hydroxylated α-Al2O3(0001), with 15.3 bridging OH per nm², reaction O-H* + O-AlH2(NEtMe2)* → (O)2AlH(NEtMe2)* + H2 (later ligand exchange; following O-H* + AlH3(NEtMe2) → O-AlH2(NEtMe2)* + H2; the grafted Al is bonded to one O and one OH of the surface), 1.37 nm² cell by r2SCAN+rVV10 (remark: charges from the smooth valence density) => AIM charge of the reacting O atom in the transition structure -1.53 e, AIM charge of the reacting Al atom in the transition structure 2.41 e